Simulation summary

The reaction AsH3(g) → AsH2* + H* (dissociative adsorption) at two bonded surface atoms (bare Si and bare Si) on otherwise H-terminated Si(110) (surface cell area 1.25 nm²) was studied in transition-state theory on HSE06-D3(BJ)//r2SCAN+rVV10 with a ωB97M-V cluster correction (remark: r2SCAN+rVV10 missed its lab check on barriers), where its log10 of the reaction rate per free site in s⁻¹ from the gas at 1 Torr and 400 °C equals 3.4, its log10 of the reaction rate per free site in s⁻¹ from the gas at 1 Torr and 600 °C equals 3.3, its log10 of the reaction rate per free site in s⁻¹ from the gas at 1 Torr and 800 °C equals 3.2, its log10 of the reaction rate per free site in s⁻¹ from the gas at 1 Torr and 1000 °C equals 3.2, its log10 of the rate coefficient in s⁻¹ for crossing the barrier out of the adsorbed state at 400 °C equals 8.2 and its log10 of the rate coefficient in s⁻¹ for crossing the barrier out of the adsorbed state at 600 °C equals 9.3. Within transition-state theory on RPBE//r2SCAN+rVV10, the etch step (*O)3SiF + H2S(g) → (*O)2SiF(SH) + *OH (H2S breaking the Si-O back bond) on amorphous SiO2 surface bearing 4.1 OH per square nanometer (1.45 nm² slab cell, reaction at the Si with starting bonds of 1.58 Å to F and 1.60, 1.61 and 1.63 Å to O, of which the 1.63 Å one is cleaved) (remark: r2SCAN+rVV10 missed its lab check on barriers; one patch of a glass that a learned potential made; one site of one small amorphous model; the reference surface relaxed to a lower form; the surface is metastable, as it has a lower form) is found to have a log10 of the reaction rate per free site in s⁻¹ from the gas phase at 1 Torr and 25 °C of -29.9, a log10 of the reaction rate per free site in s⁻¹ from the gas phase at 1 Torr and 250 °C of -16.3 and a log10 of the reaction rate per free site in s⁻¹ from the gas phase at 1 Torr and 600 °C of -8.9.